First-principles data

## low-cristobalite SiO2(101) with 4.9 single silanol groups per square nanometre, reaction O-Hf(NEt2)3* + H → O-Hf(NEt2)2* + HNEt2 (ligand's removal by a hydrogen atom; following O-H* + Hf(NEt2)4 → O-Hf(NEt2)3* + HNEt2; the grafted Hf is bonded to one O and one OH of the surface), 1.63 nm² cell
transition-state theory on rev-vdW-DF2//r2SCAN+rVV10 results
remark: not checked against measurements; a lower path may exist
log10(rate/s⁻¹) per free site from the gas at 1 Torr, 100 °C: 1.4
log10(rate/s⁻¹) per free site from the gas at 1 Torr, 200 °C: 2.3
log10(rate/s⁻¹) per free site from the gas at 1 Torr, 300 °C: 2.8
log10(rate/s⁻¹) per free site from the gas at 1 Torr, 400 °C: 3.1
log10 k (s⁻¹) for barrier crossing from the initial state of the path, 100 °C: 6.0

## clean (110)-oriented GaAs surface, reaction H2O(g) → OH* + H* (dissociative adsorption; OH goes to the Ga atom and H to the As atom) at two top atoms that face each other across a trough (bare Ga and bare As), 1.35 nm² cell
transition-state theory on rev-vdW-DF2//r2SCAN+rVV10 results
remark: r2SCAN+rVV10 missed its lab check on barriers
log10(rate/s⁻¹) per free site from the gas at 1 Torr, 400 °C: 2.2
log10(rate/s⁻¹) per free site from the gas at 1 Torr, 550 °C: 2.3
log10(rate/s⁻¹) per free site from the gas at 1 Torr, 700 °C: 2.4
log10(k/s⁻¹) from the adsorbed state at 400 °C: 7.4
log10(k/s⁻¹) from the adsorbed state at 550 °C: 8.4
log10(k/s⁻¹) from the adsorbed state at 700 °C: 9.1

## Ge(100)-2×1 with the dangling bond of every dimer atom saturated by one H, etch step (*Ge)2(*GeH)Ge• + CF4(g) → (*Ge)2(*GeH)GeF + CF3(g) (the dangling bond taking F from CF4), 1.28 nm² cell
transition-state theory on HSE06-D3(BJ)//r2SCAN+rVV10 with a ωB97M-V cluster correction results
remark: r2SCAN+rVV10 missed its lab check on barriers; semilocal DFT tends to lower or remove radicals' barriers
log10(r/s⁻¹) for barrier crossing per vacant site from the gas at 1 Torr and 25 °C: -27.3
log10(r/s⁻¹) for barrier crossing per vacant site from the gas at 1 Torr and 250 °C: -14.0
log10(r/s⁻¹) for barrier crossing per vacant site from the gas at 1 Torr and 600 °C: -6.7
log10(k/s⁻¹) for barrier crossing from the adsorbed state at 25 °C: -19.6
log10(k/s⁻¹) for barrier crossing from the adsorbed state at 250 °C: -5.5

## β-Si3N4 (0001) slab, Si-H coverage 6.0 nm⁻² and NH coverage 6.0 nm⁻², etch step (*N)2(*NH)SiH + HF(g) → (*N)2(*NH)SiF + H2(g) (HF replacing H), 1.50 nm² cell
transition-state theory on HSE06-D3(BJ)//r2SCAN+rVV10 with a ωB97M-V cluster correction results
remark: r2SCAN+rVV10 missed its lab check on barriers
log10(r/s⁻¹) for barrier crossing per vacant site from the gas at 1 Torr and 25 °C: -18.4
log10(r/s⁻¹) for barrier crossing per vacant site from the gas at 1 Torr and 250 °C: -9.4
log10(r/s⁻¹) for barrier crossing per vacant site from the gas at 1 Torr and 600 °C: -4.5
log10(k/s⁻¹) for barrier crossing from the adsorbed state at 25 °C: -15.5
log10(k/s⁻¹) for barrier crossing from the adsorbed state at 250 °C: -3.5
log10(k/s⁻¹) for barrier crossing from the adsorbed state at 600 °C: 2.9